Computed values

HSE gives interstitial F in zinc-blende ZnSe (F-43m) a distance from the F atom to its nearest neighbour, Zn (charge +1) of 1.99 Å.